Compound & Case & Theory & Remark & Segregation energy from a substitutional site in bulk Mo (negative if bound) (most stable site) [eV] \\
\hline
germanium solute at the Σ5 (210)[001] coincidence-site-lattice symmetric tilt boundary in bcc molybdenum & one solute atom per 0.89 nm² & PBEsol & the same calculation in r2SCAN missed its lab check & -0.99 \\